Computed values

Formula & Symmetry & Method & Remark & Energy of mixing ΔE_mix (reference states: Zn₅S₃Se₂ and Zn₅Te₃Se₂, both in space group C2) [meV per atom] \\
\hline
triclinic Zn₅Te₂SSe₂ & P1, no. 1 & WC & doubtful: it includes the strain energy of another functional's geometry & 13.06 \\